When CaIn2PbI5Br (P1) is calculated with r²SCAN, the formation energy per atom is -1.15 eV atom⁻¹.